Calculated properties

formula & space group & system & theory & remark & result & experiment \\
\hline
Na2BaSn & Pmmn & - & r2SCAN & - & ρ$_{calc}$ 3.48 g/cm³; formation energy with respect to competing phases 7 meV/atom; cohesive energy 2.30 eV per atom & - \\
Bi$_{4}$In$_{4}$Cs$_{3}$ & I4/mmm & - & PBE & - & mean atomic volume 42 A^3/atom & - \\
Al$_{2}$CoLi$_{3}$ & P$\bar{3}$m1 & - & PBE & - & ρ$_{calc}$ 2.68 g/cm³; formation energy with respect to competing phases 74 meV/atom; cohesive energy 2.99 eV per atom; DOS(E$_{F}$) 0.56 per eV per atom & - \\
platinum monoboride & P$\bar{3}$m1 & - & PBEsol with the coupling to phonons & - & Sommerfeld constant γ 0.49 mJ/(mol K²) & - \\
Lu2TiO5 & P-1 & - & r2SCAN & - & calculated band-gap energy 3.3 eV & - \\
AlNaSi$_{2}$S$_{6}$ & P3$_{2}$ & - & r2SCAN & - & ρ$_{calc}$ 2.15 g/cm³; formation energy with respect to competing phases 28 meV/atom; cohesive energy 4.18 eV per atom & - \\
RbSeO$_{2}$F & Pc & - & HSE06 & - & calculated band-gap energy 3.8 eV & - \\
SnHgLi$_{2}$ & I4/mmm & - & LDA & - & net magnetic moment μ 0.0 Bohr magnetons per atom & - \\
ordered Cs$_{0.5}$Rb$_{0.5}$Cl & Fm$\bar{3}$m & - & r2SCAN+rVV10 & - & ρ$_{calc}$ 3.76 g/cm³; formation energy with respect to competing phases 13 meV/atom; cohesive energy 3.36 eV per atom & - \\
defect chalcopyrite HgGa2S4 & I-4 & - & an optimally tuned hybrid (PBE-based) & - & tuned short-range exact-exchange admixture 26.1 %; spread Ω of the Wannier function used in the optimal tuning 2.36 Å² & - \\
Pt$_{2}$ScCa & Fm$\bar{3}$m & - & PBEsol & - & heat of formation -1.0 eV per atom & - \\
KSiPTe & Cc & - & r2SCAN+rVV10 & - & mean atomic volume 30 A^3/atom & - \\
CaK$_{6}$TeSe$_{3}$ & P6$_{3}$mc & - & r2SCAN+rVV10 & - & mean atomic volume 36 A^3/atom & - \\
half-Heusler BiMgLi & - & - & r2SCAN & - & calculated lowest direct bandgap 0.69 eV & band gap = 0.4 eV (antifluorite type) \\
ordered K$_{0.5}$Na$_{0.5}$B$_{5}$C & I4mm & - & r2SCAN & - & electronic part of the relative permittivity (ε$_{el}$) 5.61; lowest zone-centre optical mode frequency 134 cm⁻¹; highest zone-centre phonon wavenumber with the longitudinal-optical (LO) correction 1316 cm⁻¹ & - \\
copper zinc silicon selenide & I$\bar{4}$ & carriers: holes & a calculation of masses (PBEsol's bands fitted to HSE06's, with spin-orbit coupling) & - & average hole effective mass (HSE06) 0.77 m0; smallest eigenvalue of the HSE06 hole effective mass tensor 0.67 m0; m$_{h}$* in the heaviest direction (HSE06) 0.83 m0; hole density-of-states effective mass (HSE06) 0.91 m0; assured m*$_{DOS}$,h (HSE06) 0.66 m0; valence-band N$_{v}$*K* at the HSE06 level 1.3 & - \\
Sb$_{2}$SiO$_{5}$ & C2/c & - & PBEsol & - & heat of formation -1.9 eV per atom & - \\
ordered Ba$_{0.5}$Ca$_{0.5}$O & R$\bar{3}$m & - & r2SCANh & - & mean atomic volume 17 A^3/atom & - \\
PtSeS & P2$_{1}$2$_{1}$2$_{1}$ & - & r2SCAN+rVV10 & - & heat of formation -0.3 eV per atom & - \\
B20 cobalt monogermanide & - & - & r2SCAN & - & ρ$_{calc}$ 9.10 g/cm³; formation energy with respect to competing phases 85 meV/atom; cohesive energy 4.32 eV per atom; DOS(E$_{F}$) 0.23 per eV per atom & CoGe (Ni3Sn4 type, C2/m): density = 8.24 g/cm³ (pycnometric) \\
caesium tetrachloropalladate(II) & P4/mmm & - & r2SCAN & - & electronic part of the relative permittivity (ε$_{el}$) 2.61 & - \\
CaCd3 & Pm-3m & - & PBE & - & mean atomic volume 26 A^3/atom & - \\
SmLiSe2 & R-3m & carriers: both & PBEsol, with HSE06's band energies & - & HSE06 electron DOS effective mass 1.03 m0; μ$_{h}$ (best axis, full matrix elements) 50 cm²/Vs; hole mobility perpendicular to the c axis in a tetragonal, trigonal or hexagonal crystal 13 cm²/Vs; μ$_{p}$ ∥ c (uniaxial crystal) 50 cm²/Vs; μ(m*$_{DOS}$/m$_{0}$)^(3/2) for holes 34 cm²/Vs; hole transport lifetime τ$_{tr}$ 10 fs & - \\
RbCdSbTe3 & Cmc21 & - & r2SCAN+rVV10 & without LO-TO splitting & ω$_{max}$(Γ) 168 cm⁻¹ & - \\